DFT results

Task: estimate the r²SCAN+rVV10 result for triclinic DMACuCl3 [P-1].
Answer: electron density of states mass 7.2 m_e, effective density of conduction states at 300 K 4.9e+20 per cm³, distance to the next conduction band of its spin 0.01 eV, distance to the conduction bottom of the other spin 0.00 eV, hole mass 18 m_e and hole density of states mass 7.1 m_e

Task: estimate the r²SCAN shifted to the HSE06 gap+SOC result for orthorhombic Bi2Se2S [Pnma].
Answer: refractive index at long wavelengths 4.03, electronic permittivity 16.3, refractive index at 589 nm 5.07, birefringence at long wavelengths 0.406, birefringence at 589 nm 0.262 and onset of direct absorption at 1 per μm 1.12 eV

Q: What does DFT-r2SCAN give for tetragonal V4GaSn [P4/mmm]?
A: The interband ε2 (3 eV) is 25 and the interband ε2 (5 eV) is 9.7.

Q: What does DFT-r2SCAN give for orthorhombic Sr3Ni2Ga9 [Immm]?
A: The field gradient Vzz (Ni) is -0.29 ×10²¹ V/m², the field gradient's asymmetry (Ni) is 0.88, the quadrupole coupling size (Ni) is 1.14 MHz and the highest NQR line (Ni) is 0.640 MHz.